DFT results

compound & system & theory & remark & energy of solution per Dy ion, bixbyite Dy$_{2}$O$_{3}$ taken up, monoclinic HfO$_{2}$ given off [eV per Dy] \\
\hline
freestanding Hf$_{0.5}$Zr$_{0.5}$O$_{2}$ membrane with (-111) faces and 6 cation layers, derived from the monoclinic P21/c polymorph & alternating Hf and Zr planes, bare slab, 2 Dy replacing Hf plus 1 O vacancy per 44 Å² in-plane cell, dopants one cation layer below the surface & one-shot HSE06 on r2SCAN+rVV10 orbitals and geometries & not checked against measurements; includes a move of the O vacancy to the surface & 0.211 \\